First-principles data

NaSbTe2 (R-3m, No. 166), temperature: 300, carriers: holes, doping: 19 / AMSET in r2SCAN with spin-orbit coupling / thermoelectric power from AMSET for 10¹⁹ holes/cm³ at 300 K: 489 μV K⁻¹
SnS2 (Pc, No. 7), temperature: 300, carriers: holes, doping: 19 / AMSET in r2SCAN / thermoelectric power from AMSET for 10¹⁹ holes/cm³ at 300 K: 390 μV K⁻¹
ordered Ba0.5Sr0.5O (Pmmn, No. 59), temperature: 300, carriers: holes, doping: 19 / AMSET in r2SCAN with spin-orbit coupling / thermoelectric power from AMSET for 10¹⁹ holes/cm³ at 300 K: 407 μV K⁻¹
ZnICl (P42/nmc), temperature: 300, bands: hse06, carriers: holes, doping: 19 / AMSET (r2SCAN's bands fitted to HSE06's, with spin-orbit coupling) / thermoelectric power from AMSET for 10¹⁹ holes/cm³ at 300 K: 498 μV K⁻¹
TaKN2 (Pna2_1, No. 33), temperature: 300, bands: hse06, carriers: holes, doping: 19 / AMSET (r2SCAN's bands fitted to HSE06's, with spin-orbit coupling) / thermoelectric power from AMSET for 10¹⁹ holes/cm³ at 300 K: 254 μV K⁻¹ / maximum p-type power factor at 300 K from AMSET: 3.4 μW/(cm K²) / dimensionless figure of merit at 300 K, optimized over hole concentration, for an assumed phonon thermal conductivity: 0.10
Dy2O2Te (I4/mmm, No. 139) / AMSET in r2SCAN with spin-orbit coupling / thermoelectric power from AMSET for 10¹⁹ holes/cm³ at 300 K: 393 μV K⁻¹
ScPb2SbO6 (R3, No. 146), temperature: 300, carriers: holes, doping: 19 / AMSET in r2SCAN with spin-orbit coupling / thermoelectric power from AMSET for 10¹⁹ holes/cm³ at 300 K: 362 μV K⁻¹
Ac2O2Te (I4/mmm, No. 139), temperature: 300, bands: hse06, carriers: holes, doping: 19 / AMSET (r2SCAN's bands fitted to HSE06's, with spin-orbit coupling) / thermoelectric power from AMSET for 10¹⁹ holes/cm³ at 300 K: 259 μV K⁻¹ / maximum p-type power factor at 300 K from AMSET: 8.5 μW/(cm K²) / dimensionless figure of merit at 300 K, optimized over hole concentration, for an assumed phonon thermal conductivity: 0.20
Be4ZnSe5 (R3m, No. 160), temperature: 300, bands: hse06, carriers: holes, doping: 19 / AMSET (r2SCAN's bands fitted to HSE06's, with spin-orbit coupling) / thermoelectric power from AMSET for 10¹⁹ holes/cm³ at 300 K: 248 μV K⁻¹
rock-salt AgCl, temperature: 300, carriers: holes, doping: 19 / AMSET in r2SCAN with spin-orbit coupling / thermoelectric power from AMSET for 10¹⁹ holes/cm³ at 300 K: 496 μV K⁻¹
NaAsTe2 (R-3m, No. 166), temperature: 300, carriers: holes, doping: 19 / AMSET in r2SCAN with spin-orbit coupling / thermoelectric power from AMSET for 10¹⁹ holes/cm³ at 300 K: 429 μV K⁻¹